Calculations on SrHN [Pnma] with HSE06 hybrid DFT yield a calculated E_gap of 3.21 eV. Calculations on the (100) surface of AuTlS2 [P4/mbm] (3.7 Å film) with r2SCAN meta-GGA yield an E_vac − E_VBM of 5.19 eV. Calculations on a film with its surfaces parallel to the (110) planes of YScPd2 (about 7 Å thick, with Pt for the outermost Pd) with WC yield a density of states within about 0.2 eV of the Fermi energy of 0.653 states/eV per atom. Calculations on a substitutional Sn impurity at the Al site (Sn_Al) in cubic aluminium arsenide (25% Sn) with HSE06 hybrid DFT (remark: doubtful) yield a total spin moment ms of the cell of 0.103 μ_B and a maximum site-projected spin moment of 0.021 μ_B. With r2SCAN+D3(BJ)+SOC, we obtain for HgZnS2 [Pmn21] (remark: doubtful) a hole eff. mass (directional harmonic avg.) of 0.303 m_0. With SevenNet-l3i5 (machine-learned potential), we obtain for the (10-11) surface of rhombohedral Mn3Sb2 [R-3m, #166] (13.4 Å film) a specific surface energy of 0.85 J/m². Calculations on the (11-20) surface of trigonal BaLa2Co [P-3m1, #164] (8.1 Å film) with DFT (PBEsol) yield a specific surface energy of 0.77 J/m². Calculations on the (11-20) surface of rhombohedral Cs4ZnAs2 [R-3m, #166] (15.4 Å film) with vdW-DF3-opt1 (remark: doubtful: it includes the strain energy of another functional's geometry) yield a specific surface energy of 0.29 J/m². With SevenNet-0 (machine-learned potential), we obtain for tetragonal Zr2TiNb2N5 [I4mm, #107] a formation enthalpy of -1.41 eV per atom. Calculations on tetragonal Ag10FeCu5 [I4mm, #107] (far pair) with SevenNet-0 (machine-learned potential) yield an E(pair) − E(isolated defects) of 0.121 eV. Calculations on rhombohedral Hf4ZrC4N [R3m, #160] with DFT-LDA yield a density of states within about 0.4 eV of the Fermi energy of 0.160 states/eV per atom. With OFR2, we obtain for the (100) surface of monoclinic SrRh2As2 [P21/c, #14] (8.4 Å film) a calculated E_gap of 0.00 eV. Calculations on the neutral O self-interstitial (O_i) in orthorhombic GeO2 (germanium oxide) [Pna21, #33] (24-atom cell, O-rich) with HSE06 hybrid DFT (remark: doubtful: it includes the strain energy of another functional's geometry) yield a defect formation enthalpy ΔHf of 2.07 eV. With v2-sregTM, we obtain for a film with its surfaces parallel to the (10-10) planes of ScPd2Sn (about 12 Å thick (on the ordered crystal's own axes)) a work function Φ of 3.87 eV. With HSE06 hybrid DFT, we obtain for the (010) surface of double perovskite La2CoPtO6 (5.8 Å film) (remark: doubtful: it includes the strain energy of another functional's geometry) a specific surface energy of 1.24 J/m². Calculations on the (0001) surface of hexagonal Rh3Pt [P63/mmc, #194] (4.4 Å film) with WC (remark: doubtful: it includes the strain energy of another functional's geometry) yield a specific surface energy of 2.08 J/m².